| formula | space group | case | lab value | method | remark | result |
|---|---|---|---|---|---|---|
| 3R-NbS2 | R3m | - | - | GFN1-xTB (tight binding) | doubtful: it relaxed to a cell whose proportions differ from the given one's by over 8% | lowest ω_opt(Γ) (< 0 if imaginary) 153.6 cm-1 |
| C54 titanium disilicide | Fddd | -3.6% equibiaxial strain in (001), other strain components zero | - | PBEsol | - | lowest ω_opt(Γ) (< 0 if imaginary) 203.2 cm-1 |
| Cu2YMgSi2 | P-3m1 | lattice fixed to that of MgYPt2Si2 | - | PBEsol | - | ab-plane electron-phonon resistivity at 300 K 24.86 μΩ-cm; c-axis ρe-ph at 300 K 22.96 μΩ-cm; λ 0.462; electronic MFP λe (T = 300 K) 7.192 nm |
| Mg2GeSiP4 | I-4 | - | - | PBEsol | - | Debye characteristic temperature from elastic data 409.6 K |
| K2SrOsO6 | Fm-3m | - | - | r2SCAN | without LO-TO splitting | highest phonon wavenumber at q = 0 (without LO–TO splitting) 865 cm-1 |
| Pt4VMnMo2 | Cmmm | - | - | MS-B86bl | doubtful: it includes the strain energy of another functional's geometry | formation enthalpy -0.4 eV/atom |
| Bi2In2NiAg | F222 | - | - | r2SCAN | - | V/N 23 A^3/atom |
| CoFeBaP2 | I-4m2 | - | - | HSE06 | without LO-TO splitting | highest phonon wavenumber at q = 0 (without LO–TO splitting) 421 cm-1 |
| AuLi2PSe4 | I-42m | - | - | PBEsol+D4 | doubtful | mean electronic dielectric constant ε∞ 9.424; orientationally averaged refractive index in the long-wavelength limit 3.070 |
| TaLaCa2O6 | R-3 | - | - | PBEsol | - | lowest ω_opt(Γ) (< 0 if imaginary) 117.1 cm-1; mean electronic dielectric constant ε∞ 4.435; Tr(κL)/3 at 300 K 3.487 W/m-K; in-plane (⊥ c) lattice thermal conductivity at 300 K 3.519 W/m-K; lattice thermal conductivity in the c direction at 300 K 3.425 W/m-K; κl,avg (300 K, no isotope scattering) 3.490 W/m-K |
| GaAgPt2 | P4/mmm | - | - | PBEsol | - | formation enthalpy -0.4 eV/atom |
| barium monosulfide | R3m | lattice fixed to that of SrS | unstrained BaS (NaCl type, Fm-3m): smallest direct gap 3.94 eV (single crystal, 2 K, direct gap at X point) | HSE06 | - | theoretical direct gap Eg,dir 3.170 eV |